Calculated properties

At the r2SCAN+SOC level, a neutral Ta vacancy (site 1 of 2) in ZrTa3C4 (Pmmm) (32-atom cell, from the pure elements) (remark: doubtful) shows a formation energy of 4.49 eV. At the HSE06 hybrid DFT level, Cd substituting for Mg in CaMgSn (Pnma) (12.5% Cd) shows an average DOS within approximately ±0.4 eV of the Fermi level of 0.097 states/eV per atom. At the DFT (PBEsol) level, D019 MoIr₃ shows an average DOS within approximately ±0.4 eV of the Fermi level of 0.637 states/eV per atom. At the MS-PBEl level, monoclinic AlCu(0 1 0) surface (P2₁/m) (thickness t = 10.0 Å) (remark: doubtful: it includes the strain energy of another functional's geometry) shows a surface energy γ of 1.44 J/m^2. According to HISS+SOC, tetragonal PbB₂Se₄(1 0 0) surface (I422) (thickness t = 3.7 Å) has a computed VBM–CBM gap of 1.24 eV. At the r2SCAN meta-GGA level, neutral tin on the magnesium site (next to 12 Mg) in hexagonal Mg₁₄YSn (P6̄m2) (32-atom supercell) shows an average DOS within approximately ±0.4 eV of the Fermi level of 0.482 states/eV per atom. According to DFT (PBEsol), orthorhombic NbRu₃Ni₂Al₄(0 1 0) surface (Amm2) (thickness t = 4.2 Å) has a surface energy γ of 2.33 J/m^2. At the r2SCAN meta-GGA level, tetragonal MgZn₂Al₂ (I4/mmm) shows an average DOS within approximately ±0.4 eV of the Fermi level of 0.278 states/eV per atom. At the EAM (force field) level, monoclinic Ni₅Pd₃Au₆Al₂ (C2) shows a S-wave velocity of the polycrystalline material of 1.758 km s⁻¹ and a Debye temperature from elastic constants of 240.4 K. According to HSE12, trigonal LaAu₂AgAl₂ (P3̄m1) has an average DOS within approximately ±0.4 eV of the Fermi level of 0.378 states/eV per atom. According to r2SCAN+SOC, a neutral H interstitial in Ti2IrGe2 (P4/mnc) (40-atom cell) has an average DOS within approximately ±0.4 eV of the Fermi level of 0.640 states/eV per atom. At the DFT (PBEsol) level, Ni2Co3Ru5 (Amm2) shows a volume per atom of 11.9 Å³ per atom. At the mBEEF level, monoclinic Cs₃Rb₂I₅(1 0 0) surface (C2/m) (thickness t = 22.9 Å) shows an electron affinity (EA) of 1.75 eV. According to DFT (PBEsol), a bismuth-for-copper substitution (4-fold site) in α-Cu₃V₂O₈ (P1̄) (1-in-6 replacement) has an average DOS within approximately ±0.4 eV of the Fermi level of 0.251 states/eV per atom, a degree of spin polarisation around EF of -39.19 %, a net μ_spin per cell of 3.982 μ_B and a largest local magnetic moment (spin contribution) of 0.536 μ_B. At the r2SCAN meta-GGA level, a vanadium-for-tantalum substitution in hexagonal TaNi₃ (P6₃/mmc) (1-in-6 replacement) shows an average DOS within approximately ±0.4 eV of the Fermi level of 0.568 states/eV per atom. At the PET-MAD-S 1.6 (machine-learned potential) level, cubic Fr₂KAlCl₆ (Fm3̄m) shows a volume per atom of 30.5 Å³ per atom.